Calculated properties

HSE06 with spin–orbit coupling gives the ZnSe1−xTex (x = 0.3125)–Zn0.4375Mg0.5625S0.1875Se0.8125 heterointerface, coherently strained to (001)-oriented GaAs an electron barrier from ZnSe0.6875Te0.3125 into Zn0.4375Mg0.5625S0.1875Se0.8125 of 0.101 eV, a hole barrier from ZnSe0.6875Te0.3125 into Zn0.4375Mg0.5625S0.1875Se0.8125 of 1.110 eV, a calculated energy gap of ZnSe0.6875Te0.3125 of 1.835 eV and a calculated energy gap of Zn0.4375Mg0.5625S0.1875Se0.8125 of 3.046 eV.

r²SCAN with HSE06 band edges gives a Cr3Ge/Ge(111) Schottky junction an n-type Schottky barrier height of 0.61 eV and a p-type Schottky barrier height of 0.04 eV.

r²SCAN+rVV10 predicts that rhombohedral MgPdF6(0001) covered by trigonal Er2O2Se(0001) has a work of separation (WoS) of 2.17 J/m2, a shortest interatomic distance across the interface of 2.12 angstrom and an interface dipole of -5.16 eV.

r²SCAN+rVV10 predicts that F-43m AlP(110) on I-42d ZnGeAs2(110), fit 4 has an interfacial separation energy per unit area of 1.09 J/m2, a shortest interatomic distance across the interface of 2.34 angstrom and an interface dipole of 0.00 eV.

r²SCAN+rVV10 predicts that rhombohedral InGaZnO4(11-20) covered by cubic TaC(100) has a shortest interatomic distance across the interface of 2.05 angstrom and an interface dipole of -0.49 eV.

r²SCAN predicts that the a-Al2O3–FeZn interface (remark: a learned potential made the glass; this method failed a lab check: effective work function on HfO₂) has an effective work function of 3.804 eV.

r²SCAN+rVV10 gives Cu(111) on CaF2(111) (fluorite structure) (remark: this method failed a lab check: a work of adhesion's change between two substrates) an interfacial cleavage energy of 0.43 J/m2, a work of adhesion Wad (at most 2γ_metal) of 0.43 J/m2 and an equilibrium contact angle of 140 °. Measurements on Cu on CaF2 find a work of adhesion of 0.3 J/m² (1593 K, liquid metal, in helium, contact angle).

HSE06 predicts that fluorine in an interstitial site at the Si(001)/C49-TiSi2(010) interface (impurity sheet density 1.69×10¹⁴ cm⁻²) (remark: another sort of site lies lower; this method puts another site lower; a lone dopant may differ; an idealized interface; the same calculation in r2SCAN failed its lab check) has an electron Schottky barrier height of 0.60 eV and a SBH for holes of 0.55 eV.

r²SCAN+rVV10 gives zinc-blende AlSb(110) covered by orthorhombic LaYO3(001) a work of separation (WoS) of 1.82 J/m2, a shortest interatomic distance across the interface of 1.79 angstrom and an interface dipole of -2.24 eV.

r²SCAN+rVV10 with HSE06 band edges gives F-43m SiC(110) on F-43m BN(110) a hole barrier from SiC into BN of 1.05 eV and an electron barrier from BN into SiC of -2.52 eV.

r²SCAN with HSE06 band edges gives the a-ZrO2–crystalline Ir3Tc interface (remark: a learned potential made the glass; doubtful) a p-type Schottky barrier height of 3.213 eV.

r²SCAN+rVV10 predicts that cubic TaN(100) covered by fcc Pd(100) has a work of separation (WoS) of 3.61 J/m2, a shortest interatomic distance across the interface of 2.34 angstrom and a ΔΦ (Pd relative to TaN) of 2.13 eV.